BaO$_4$ in C2/c by HSE06 → heat of formation -0.8 eV atom⁻¹
Ta4TiN5 in P-6m2 by HSE06 → heat of formation -1.3 eV atom⁻¹
Tl$_3$CuP$_2$Te$_2$ in P-4m2 by PET-MAD-S 1.6 (machine-learned potential) → heat of formation 0.0 eV atom⁻¹
Pb5S2Se3 in I4/mmm by HSE06 → heat of formation -0.6 eV atom⁻¹
Zn$_2$AgCa$_2$ in Immm by r2SCAN → heat of formation -0.3 eV atom⁻¹
Zr2Au in I4/mcm by PET-OMat-S (machine-learned potential) → heat of formation -0.4 eV atom⁻¹
ordered Ba$_{0.8}$Ca$_{0.2}$S in I4/mmm by PBEsol → heat of formation -2.1 eV atom⁻¹
NbPt2S2Se4 in P3m1 by HSE06 (remark: doubtful: it includes the strain energy of another functional's geometry) → heat of formation -0.6 eV atom⁻¹
Mo$_4$Ti$_3$ in R-3m by SCAN (remark: doubtful: it includes the strain energy of another functional's geometry) → heat of formation -0.1 eV atom⁻¹
KCu4P3 in R-3m by PBEsol → heat of formation -0.1 eV atom⁻¹
TaZrLaO$_6$ in P-31c by LDA (remark: doubtful: it includes the strain energy of another functional's geometry) → heat of formation -3.6 eV atom⁻¹
Mg3MnFe2Pt6 in Cmmm by MACE-MPA-0 (machine-learned potential) (remark: not the ground state) → heat of formation -0.6 eV atom⁻¹
HgZrS$_2$ in R-3m by PET-OMAD-S (machine-learned potential) → heat of formation -1.2 eV atom⁻¹
ordered CsK$_{0.5}$Rb$_{0.5}$AuP in Pm by LDA → heat of formation -0.5 eV atom⁻¹
MgBa$_2$S$_3$ in P-3m1 by r2SCAN → heat of formation -2.0 eV atom⁻¹
Pd$_2$Fe$_4$Nb$_5$Ti in I4/mmm by HSE06 → heat of formation 0.1 eV atom⁻¹